Computed values

When a tin-for-chromium substitution in Ta2MoCrN4 [#187] (1 in 4) is calculated with DFT (r2SCAN), the density of electronic states g(E) within roughly 0.4 eV on either side of the Fermi level is 0.389 states/eV per atom.